trigonal Sn₂GeSeTe₂ (112̄0) (P3m1), thickness t = 6.4 Å
functional: optB86b-vdW
electron affinity (EA): 4.32 eV

orthorhombic Pt₂GeSi (100) (Pmma), thickness t = 7.5 Å
functional: PET-OMAD-S (machine-learned potential)
surface energy γ: 0.72 J m-2